DFT-r2SCAN predicts that intergranular diffusion of fluorine along the Σ5(210)[001] symmetrical tilt boundary of bcc molybdenum (remark: this method missed its lab check) has an activation energy for migration of interstitial F along [001] of 0.55 eV and an activation energy for migration of interstitial F along [12̄0] of 1.78 eV.